Calculated properties

Task: estimate the Boltzmann equation in PET-MAD, on a structure that the potential relaxed and DFT didn't result for BaB2S4 in I422 (temperature: 300).
Answer: MLIP-BTE fraction of phonon thermal conductivity arising from intermode tunneling at 300 K 2 %, Γ_4ph/Γ_total of heat-carrying modes (300 K, BTE, ML potential) 9 % and MFP below which phonons contribute 50% of κ_lat at 300 K (ML potential, BTE) 24.3 nm

Q: What does Boltzmann equation in PET-MAD, on a structure that the potential relaxed and DFT didn't give for delafossite CuRhO2 in R-3m (temperature: 300, grain: 20)?
A: The MLIP-BTE fraction of phonon thermal conductivity arising from intermode tunneling at 300 K is 0.0 %, the Γ_4ph/Γ_total of heat-carrying modes (300 K, BTE, ML potential) is 26 %, the MFP below which phonons contribute 50% of κ_lat at 300 K (ML potential, BTE) is 64.6 nm and the average lattice thermal conductivity at 300 K for a grain size of 20 nm (BTE, machine-learning potential) is 12.62 W m⁻¹ K⁻¹.

Task: estimate the Boltzmann equation in PET-MAD, on a structure that the potential relaxed and DFT didn't result for NaCuRh2O4 (sodium copper rhodium oxide) in P-3m1 (temperature: 300).
Answer: MLIP-BTE fraction of phonon thermal conductivity arising from intermode tunneling at 300 K 1 %, Γ_4ph/Γ_total of heat-carrying modes (300 K, BTE, ML potential) 7 % and MFP below which phonons contribute 50% of κ_lat at 300 K (ML potential, BTE) 55.2 nm

Task: estimate the Boltzmann equation in PET-MAD, on a structure that the potential relaxed and DFT didn't result for AlScCO in R-3m (temperature: 300).
Answer: MLIP-BTE fraction of phonon thermal conductivity arising from intermode tunneling at 300 K 1 %, Γ_4ph/Γ_total of heat-carrying modes (300 K, BTE, ML potential) 6 % and MFP below which phonons contribute 50% of κ_lat at 300 K (ML potential, BTE) 39.0 nm

Task: estimate the Boltzmann equation in PET-MAD, on a structure that the potential relaxed and DFT didn't result for TlNa3GeO4 in P6_3 (temperature: 300).
Answer: MLIP-BTE fraction of phonon thermal conductivity arising from intermode tunneling at 300 K 17 %, Γ_4ph/Γ_total of heat-carrying modes (300 K, BTE, ML potential) 7 %, MFP below which phonons contribute 50% of κ_lat at 300 K (ML potential, BTE) 40.1 nm, MLIP lattice thermal conductivity in the a direction at 300 K from the phonon BTE 1.64 W m⁻¹ K⁻¹, phononic thermal conductivity κph parallel to the crystallographic b axis at 300 K from the BTE with a machine learning potential (MLP) 1.64 W m⁻¹ K⁻¹ and κL along c at 300 K (MLIP-BTE) 2.27 W m⁻¹ K⁻¹

Task: estimate the Boltzmann equation in PET-MAD, on a structure that the potential relaxed and DFT didn't result for Ba3In2O6 (barium indium oxide) in I4/mmm (temperature: 300).
Answer: MLIP-BTE fraction of phonon thermal conductivity arising from intermode tunneling at 300 K 13 %, Γ_4ph/Γ_total of heat-carrying modes (300 K, BTE, ML potential) 12 % and MFP below which phonons contribute 50% of κ_lat at 300 K (ML potential, BTE) 10.2 nm

Task: estimate the Boltzmann equation in PET-MAD, on a structure that the potential relaxed and DFT didn't result for Hf5N4Se4 in P2/m (temperature: 300).
Answer: MLIP-BTE fraction of phonon thermal conductivity arising from intermode tunneling at 300 K 2 %, Γ_4ph/Γ_total of heat-carrying modes (300 K, BTE, ML potential) 5 % and MFP below which phonons contribute 50% of κ_lat at 300 K (ML potential, BTE) 35.6 nm

Task: estimate the Boltzmann equation in PET-MAD, on a structure that the potential relaxed and DFT didn't result for CaIn2Te4 (calcium indium telluride) in P4/nbm (temperature: 300).
Answer: MLIP-BTE fraction of phonon thermal conductivity arising from intermode tunneling at 300 K 14 %, Γ_4ph/Γ_total of heat-carrying modes (300 K, BTE, ML potential) 13 % and MFP below which phonons contribute 50% of κ_lat at 300 K (ML potential, BTE) 8.8 nm

Task: estimate the Boltzmann equation in PET-MAD, on a structure that the potential relaxed and DFT didn't result for Li2CrO4 in I-4 (temperature: 300).
Answer: MLIP-BTE fraction of phonon thermal conductivity arising from intermode tunneling at 300 K 6 %, Γ_4ph/Γ_total of heat-carrying modes (300 K, BTE, ML potential) 16 % and MFP below which phonons contribute 50% of κ_lat at 300 K (ML potential, BTE) 17.3 nm

Q: What does Boltzmann equation in PET-MAD, on a structure that the potential relaxed and DFT didn't give for CuLa2SBr5 in Cm (temperature: 300)?
A: The MLIP-BTE fraction of phonon thermal conductivity arising from intermode tunneling at 300 K is 9 %, the Γ_4ph/Γ_total of heat-carrying modes (300 K, BTE, ML potential) is 7 % and the MFP below which phonons contribute 50% of κ_lat at 300 K (ML potential, BTE) is 19.4 nm.

Task: estimate the Boltzmann equation in PET-MAD, on a structure that the potential relaxed and DFT didn't result for CsIn3Ga2Te8 (cesium indium gallium telluride) in C2/m (temperature: 300).
Answer: MLIP-BTE fraction of phonon thermal conductivity arising from intermode tunneling at 300 K 26 %, Γ_4ph/Γ_total of heat-carrying modes (300 K, BTE, ML potential) 14 % and MFP below which phonons contribute 50% of κ_lat at 300 K (ML potential, BTE) 3.0 nm

Task: estimate the Boltzmann equation in PET-MAD, on a structure that the potential relaxed and DFT didn't result for SrHgO2 (strontium mercury oxide) in R-3m (temperature: 300).
Answer: MLIP-BTE fraction of phonon thermal conductivity arising from intermode tunneling at 300 K 1 %, Γ_4ph/Γ_total of heat-carrying modes (300 K, BTE, ML potential) 7 % and MFP below which phonons contribute 50% of κ_lat at 300 K (ML potential, BTE) 80.9 nm

Q: What does Boltzmann equation in PET-MAD, on a structure that the potential relaxed and DFT didn't give for layered CoLiO2 (temperature: 300)?
A: The MLIP-BTE fraction of phonon thermal conductivity arising from intermode tunneling at 300 K is 1 %, the Γ_4ph/Γ_total of heat-carrying modes (300 K, BTE, ML potential) is 15 % and the MFP below which phonons contribute 50% of κ_lat at 300 K (ML potential, BTE) is 22.5 nm.

Task: estimate the Boltzmann equation in PET-MAD, on a structure that the potential relaxed and DFT didn't result for Rb2TeSe2 in Cmc21 (temperature: 300).
Answer: MLIP-BTE fraction of phonon thermal conductivity arising from intermode tunneling at 300 K 18 %, Γ_4ph/Γ_total of heat-carrying modes (300 K, BTE, ML potential) 14 % and MFP below which phonons contribute 50% of κ_lat at 300 K (ML potential, BTE) 7.2 nm

Task: estimate the Boltzmann equation in PET-MAD, on a structure that the potential relaxed and DFT didn't result for wolframite-type TaGaO4 (temperature: 300).
Answer: MLIP-BTE fraction of phonon thermal conductivity arising from intermode tunneling at 300 K 5 %, Γ_4ph/Γ_total of heat-carrying modes (300 K, BTE, ML potential) 4 % and MFP below which phonons contribute 50% of κ_lat at 300 K (ML potential, BTE) 32.7 nm

Task: estimate the Boltzmann equation in PET-MAD, on a structure that the potential relaxed and DFT didn't result for InO (indium oxide) in I4/mmm (temperature: 300).
Answer: MLIP-BTE fraction of phonon thermal conductivity arising from intermode tunneling at 300 K 2 %, Γ_4ph/Γ_total of heat-carrying modes (300 K, BTE, ML potential) 8 % and MFP below which phonons contribute 50% of κ_lat at 300 K (ML potential, BTE) 51.9 nm

Task: estimate the Boltzmann equation in PET-OMat, on a structure that the potential relaxed and DFT didn't result for Nd2LuIn3O9 (neodymium lutetium indium oxide) in P6_3cm (temperature: 300).
Answer: MLIP-BTE fraction of phonon thermal conductivity arising from intermode tunneling at 300 K 4 %, Γ_4ph/Γ_total of heat-carrying modes (300 K, BTE, ML potential) 4 % and MFP below which phonons contribute 50% of κ_lat at 300 K (ML potential, BTE) 84.7 nm

Q: What does Boltzmann equation in PET-MAD, on a structure that the potential relaxed and DFT didn't give for tetragonal GaAgS2 (temperature: 300)?
A: The MLIP-BTE fraction of phonon thermal conductivity arising from intermode tunneling at 300 K is 13 %, the Γ_4ph/Γ_total of heat-carrying modes (300 K, BTE, ML potential) is 27 % and the MFP below which phonons contribute 50% of κ_lat at 300 K (ML potential, BTE) is 12.5 nm.

Q: What does Boltzmann equation in PET-MAD, on a structure that the potential relaxed and DFT didn't give for Zn2Pt3O8 (zinc platinum oxide) in P6_3mc (temperature: 300)?
A: The MLIP-BTE fraction of phonon thermal conductivity arising from intermode tunneling at 300 K is 3 %, the Γ_4ph/Γ_total of heat-carrying modes (300 K, BTE, ML potential) is 7 % and the MFP below which phonons contribute 50% of κ_lat at 300 K (ML potential, BTE) is 75.1 nm.

Q: What does Boltzmann equation in PET-MAD, on a structure that the potential relaxed and DFT didn't give for LiRhF4 (lithium rhodium fluoride) in P2_1/c (temperature: 300)?
A: The MLIP-BTE fraction of phonon thermal conductivity arising from intermode tunneling at 300 K is 7 %, the Γ_4ph/Γ_total of heat-carrying modes (300 K, BTE, ML potential) is 10 % and the MFP below which phonons contribute 50% of κ_lat at 300 K (ML potential, BTE) is 12.1 nm.

Task: estimate the Boltzmann equation in PET-MAD, on a structure that the potential relaxed and DFT didn't result for orthorhombic ZnSb in Pbca (temperature: 300).
Answer: MLIP-BTE fraction of phonon thermal conductivity arising from intermode tunneling at 300 K 5 %, Γ_4ph/Γ_total of heat-carrying modes (300 K, BTE, ML potential) 9 % and MFP below which phonons contribute 50% of κ_lat at 300 K (ML potential, BTE) 83.4 nm

Task: estimate the Boltzmann equation in PET-MAD, on a structure that the potential relaxed and DFT didn't result for ZnBr2 (zinc bromide) in P4_12_12 (temperature: 300).
Answer: MLIP-BTE fraction of phonon thermal conductivity arising from intermode tunneling at 300 K 18 %, Γ_4ph/Γ_total of heat-carrying modes (300 K, BTE, ML potential) 27 % and MFP below which phonons contribute 50% of κ_lat at 300 K (ML potential, BTE) 7.2 nm

Task: estimate the Boltzmann equation in PET-MAD, on a structure that the potential relaxed and DFT didn't result for SrPtO2 (strontium platinum oxide) in C2/m (temperature: 300).
Answer: MLIP-BTE fraction of phonon thermal conductivity arising from intermode tunneling at 300 K 1 %, Γ_4ph/Γ_total of heat-carrying modes (300 K, BTE, ML potential) 8 % and MFP below which phonons contribute 50% of κ_lat at 300 K (ML potential, BTE) 40.2 nm

Q: What does Boltzmann equation in PET-MAD, on a structure that the potential relaxed and DFT didn't give for Ca3Mg3W2O12 (calcium magnesium tungsten oxide) in Ia-3d (temperature: 300)?
A: The MLIP-BTE fraction of phonon thermal conductivity arising from intermode tunneling at 300 K is 37 %, the Γ_4ph/Γ_total of heat-carrying modes (300 K, BTE, ML potential) is 4 %, the MFP below which phonons contribute 50% of κ_lat at 300 K (ML potential, BTE) is 30.1 nm, the MLIP lattice thermal conductivity in the a direction at 300 K from the phonon BTE is 2.71 W m⁻¹ K⁻¹, the phononic thermal conductivity κph parallel to the crystallographic b axis at 300 K from the BTE with a machine learning potential (MLP) is 2.71 W m⁻¹ K⁻¹ and the κL along c at 300 K (MLIP-BTE) is 2.71 W m⁻¹ K⁻¹.